Computed values

crystal; symmetry; case; functional; result
LiTi3O6; R3, no. 146; neutral titanium vacancy (site 3 of 3), 40 atoms/cell; PBEsol+DMFT; "maximum long-time d-shell magnetic moment in the paramagnetic phase 0.060 μB; largest equal-time local magnetic moment of any d shell 1.182 μB"
Fe9AlGa2; Immm, no. 71; -; PBEsol; bulk modulus B_0 200 GPa
Sn2Ge3; C2/m; neutral Ge vacancy (site 3 of 3), 30-atom cell, Ge-rich; r2SCAN; formation energy E_f 1.72 eV
Ti4GaC2Se; P-6m2; V substituting for Ti (site 2 of 2), 1 in 16; r2SCAN; DOS near E_F (about ±0.4 eV) 0.335 states/eV per atom